Simulation summary

According to PBE, TaNbC (space group P2/m) (+0.5% biaxial strain in the (001) plane) has a calculated band-gap energy of 0.00 eV. According to HSE06, Y2CoTiO6 (space group Fm-3m) (remark: doubtful: the run may have ended in a false, metastable or unconverged electronic or spin state) has a net spin moment of 0.09 μ_B/atom. According to PBE, MgHgZnTe₃ (space group P3m1) (-4.5% (0001) biaxial strain) has a lowest zone-center optical phonon frequency (negative if imaginary) of 21.50 cm^-1. At the LDA level, CdPO₃ (space group R3) (remark: doubtful) shows a hole effective mass mh* harmonically averaged over directions of 5.069 mₑ.